crystal; space group; case; theory; remark; maximum dynamically screened moment of a d shell in the paramagnetic state [μB]; maximum equal-time d-shell moment [μB]
BaMg2MnSe4; Cmcm, no. 63; Kr_{i} (q = 0), 32-atom supercell; PBEsol+DMFT; -; 4.745; 4.771
Heusler MnFe2Al; Fm-3m, no. 225; -; PBEsol+DMFT; not the ground state; 2.323; 2.787